Simulation summary

Within r²SCAN+U, CuNiFeF6 in P42nm (at 300 K) is found to have a lattice thermal conductivity (κ_l) along [100] of 3.8 W/(m K), a lattice thermal conductivity κ_l in the b direction of 3.8 W/(m K) and a κ_L,c of 3.3 W/(m K). CrPS4 in C2/m (at 600 K) was studied in r²SCAN+rVV10, where its lattice thermal conductivity κ_L equals 4.9 W/(m K), its lattice thermal conductivity κ_pure of isotopically pure material equals 5.0 W/(m K), its lattice thermal conductivity including grain-boundary scattering (100 nm grains) equals 3.4 W/(m K), its lattice thermal diffusivity equals 2.5 mm²/s, its constant-volume volumetric heat capacity ρc_v equals 1.95 MJ/(m³ K) and its heat-capacity-weighted anharmonic linewidth-to-frequency ratio in percent equals 1.5. Within r²SCAN, AgCeGe in P6₃mc, #186 (calculated at 300 K) is found to have a lattice thermal conductivity (κ_l) along [100] of 3.0 W/(m K), a lattice thermal conductivity κ_l in the b direction of 3.0 W/(m K) and a κ_L,c of 2.8 W/(m K). Within r²SCAN, GaPd₂Zr₂Sb in I4̄2d, #122 (calculated at 300 K) is found to have a lattice thermal conductivity κ_L of 12 W/(m K), a lattice thermal conductivity κ_pure of isotopically pure material of 12 W/(m K), a lattice thermal conductivity including grain-boundary scattering (100 nm grains) of 6.5 W/(m K), a lattice thermal diffusivity of 6.0 mm²/s, a constant-volume volumetric heat capacity ρc_v of 1.93 MJ/(m³ K) and a heat-capacity-weighted anharmonic linewidth-to-frequency ratio in percent of 0.41. KSb₂ in C2/m, #12 (calculated at 300 K) was studied in r²SCAN+rVV10, where its lattice thermal conductivity κ_L equals 1.1 W/(m K), its lattice thermal conductivity κ_pure of isotopically pure material equals 1.1 W/(m K), its lattice thermal conductivity including grain-boundary scattering (100 nm grains) equals 0.89 W/(m K), its lattice thermal diffusivity equals 0.94 mm²/s, its constant-volume volumetric heat capacity ρc_v equals 1.16 MJ/(m³ K) and its heat-capacity-weighted anharmonic linewidth-to-frequency ratio in percent equals 2.8. ZnSr₂P₂ in Ibam, #72 (calculated at 300 K) was studied in r²SCAN+rVV10, where its lattice thermal conductivity κ_L equals 2.9 W/(m K), its lattice thermal conductivity κ_pure of isotopically pure material equals 2.9 W/(m K), its lattice thermal conductivity including grain-boundary scattering (100 nm grains) equals 1.9 W/(m K), its lattice thermal diffusivity equals 1.8 mm²/s, its constant-volume volumetric heat capacity ρc_v equals 1.58 MJ/(m³ K) and its heat-capacity-weighted anharmonic linewidth-to-frequency ratio in percent equals 2.4. Within r²SCAN+rVV10, CuK₅Sb₂ in R3̄m, #166 (calculated at 300 K) is found to have a lattice thermal conductivity (κ_l) along [100] of 0.53 W/(m K), a lattice thermal conductivity κ_l in the b direction of 0.53 W/(m K) and a κ_L,c of 0.55 W/(m K). Within r²SCAN+U, KV(SO4)2 in R-3 (at 300 K) is found to have a lattice thermal conductivity κ_L of 2.4 W/(m K), a lattice thermal conductivity κ_pure of isotopically pure material of 2.4 W/(m K), a lattice thermal conductivity including grain-boundary scattering (100 nm grains) of 2.1 W/(m K), a lattice thermal diffusivity of 1.2 mm²/s, a constant-volume volumetric heat capacity ρc_v of 2.06 MJ/(m³ K) and a heat-capacity-weighted anharmonic linewidth-to-frequency ratio in percent of 2.8. Within r²SCAN, WTmO₄Cl in P1̄, #2 (calculated at 600 K) is found to have a lattice thermal conductivity (κ_l) along [100] of 1.3 W/(m K), a lattice thermal conductivity κ_l in the b direction of 1.5 W/(m K) and a κ_L,c of 1.4 W/(m K). Within r²SCAN+rVV10, CrPSe3S in C2/m (at 300 K) is found to have a lattice thermal conductivity κ_L of 4.3 W/(m K), a lattice thermal conductivity κ_pure of isotopically pure material of 4.4 W/(m K), a lattice thermal conductivity including grain-boundary scattering (100 nm grains) of 2.5 W/(m K), a lattice thermal diffusivity of 2.7 mm²/s, a constant-volume volumetric heat capacity ρc_v of 1.61 MJ/(m³ K) and a heat-capacity-weighted anharmonic linewidth-to-frequency ratio in percent of 0.90. HoPS4 in I41/acd (at 600 K) was studied in r²SCAN, where its lattice thermal conductivity κ_L equals 0.81 W/(m K), its lattice thermal conductivity κ_pure of isotopically pure material equals 0.81 W/(m K), its lattice thermal conductivity including grain-boundary scattering (100 nm grains) equals 0.67 W/(m K), its lattice thermal diffusivity equals 0.46 mm²/s, its constant-volume volumetric heat capacity ρc_v equals 1.75 MJ/(m³ K) and its heat-capacity-weighted anharmonic linewidth-to-frequency ratio in percent equals 7.2. Within r²SCAN, HfBa₄O₆ in R3̄c, #167 (calculated at 600 K) is found to have a lattice thermal conductivity κ_L of 1.4 W/(m K), a lattice thermal conductivity κ_pure of isotopically pure material of 1.4 W/(m K), a lattice thermal conductivity including grain-boundary scattering (100 nm grains) of 1.2 W/(m K), a lattice thermal diffusivity of 0.62 mm²/s, a constant-volume volumetric heat capacity ρc_v of 2.19 MJ/(m³ K) and a heat-capacity-weighted anharmonic linewidth-to-frequency ratio in percent of 7.0. Within r²SCAN, ZrHfBa₂O₆ in Fm3̄m, #225 (calculated at 600 K) is found to have a lattice thermal conductivity κ_L of 2.6 W/(m K), a lattice thermal conductivity κ_pure of isotopically pure material of 2.6 W/(m K), a lattice thermal conductivity including grain-boundary scattering (100 nm grains) of 2.4 W/(m K), a lattice thermal diffusivity of 0.97 mm²/s, a constant-volume volumetric heat capacity ρc_v of 2.67 MJ/(m³ K) and a heat-capacity-weighted anharmonic linewidth-to-frequency ratio in percent of 6.9. Al₂SeO₆ in Pnnm, #58 (calculated at 300 K) was studied in r²SCAN, where its lattice thermal conductivity (κ_l) along [100] equals 23 W/(m K), its lattice thermal conductivity κ_l in the b direction equals 30 W/(m K) and its κ_L,c equals 28 W/(m K). Within r²SCAN+rVV10, CmHBr₂ in P6₃/mmc, #194 (calculated at 300 K) is found to have a lattice thermal conductivity κ_L of 8.1 W/(m K), a lattice thermal conductivity κ_pure of isotopically pure material of 8.2 W/(m K), a lattice thermal conductivity including grain-boundary scattering (100 nm grains) of 5.1 W/(m K), a lattice thermal diffusivity of 5.8 mm²/s, a constant-volume volumetric heat capacity ρc_v of 1.39 MJ/(m³ K) and a heat-capacity-weighted anharmonic linewidth-to-frequency ratio in percent of 1.1. HfCr₃Cu₂S₈ in Pmna, #53 (calculated at 600 K) was studied in r²SCAN (remark: metallic, and in good metals electrons carry most of the heat; the lattice part leaves out scattering by electrons, so may be too high), where its lattice thermal conductivity κ_L equals 3.7 W/(m K), its lattice thermal conductivity κ_pure of isotopically pure material equals 3.7 W/(m K), its lattice thermal conductivity including grain-boundary scattering (100 nm grains) equals 1.9 W/(m K), its lattice thermal diffusivity equals 1.6 mm²/s, its constant-volume volumetric heat capacity ρc_v equals 2.26 MJ/(m³ K) and its heat-capacity-weighted anharmonic linewidth-to-frequency ratio in percent equals 2.9.